First-principles data

crystal; case; theory; remark; forward H/D kinetic isotope effect at 125 °C; forward H/D kinetic isotope effect at 400 °C
C₃≡Si• centre near the nitrided SiO₂/4H-SiC interfaces on the polar faces; 0.7 Å into the 4H-SiC from interface 1, the Si face, (0001), of 4H-SiC against nitrided SiO2, total charge 0, reaction: Si-H → H in one of that atom's back bonds; r2SCAN + harmonic transition-state theory; "one path at one site in one model; only H's modes are counted; no tunnelling; the same calculation in HSE06 missed its lab check"; 1.9; 1.6